Within HSE06 at r²SCAN's lattice, the (Li(i)–Li(Zn)) defect complex in wurtzite zinc(II) oxide (defect charge 0, Cs point symmetry) (remark: the structure may be metastable in r2SCAN) is found to have a 2nd shortest Li–O bond length at the defect of 1.811 Å and a d_min(Li–O) at the defect of 1.792 Å.